Computed values

At the r²SCAN+rVV10 level, SnS₂O₆F₂ [P2₁/c] shows a tin electric field gradient (V_zz) of -10.7 ×10²¹ V/m² and a quadrupole asymmetry parameter for tin of 0.34.

At the r²SCAN level, Pd₃CuAl₄ [R3] shows a palladium electric field gradient (V_zz) of -1.01 ×10²¹ V/m², a quadrupole asymmetry parameter for palladium of 0.67, a Pd quadrupolar coupling magnitude of 16.1 MHz, a highest NQR transition frequency for Pd of 4.49 MHz, a copper electric field gradient (V_zz) of -0.18 ×10²¹ V/m² and a quadrupole asymmetry parameter for copper of 0.00.